Crystal; Case; Functional; Remark; Result
monoclinic hafnia; interstitial Co, spin-polarized, total moment 1 μB at charge state -2 and 0 μB at charge state -3; DD-r²SCAN; "one charge is never the lowest (negative U); may be a broken-symmetry spin state"; "charge-state transition level (−2/−3) referenced to the VBM 5.99 eV; charge-state transition level (−2/−3) under the CBM 0.59 eV"
4H-silicon carbide; interstitial Fe, overall spin moment 2 μB when the defect charge is +2, 3 μB when it is +1, metastable arrangement when it is +2; DD-r²SCAN; a lower electronic state was found; "charge-state transition level (+2/+1) referenced to the VBM 0.37 eV; charge-state transition level (+2/+1) under the CBM 3.13 eV"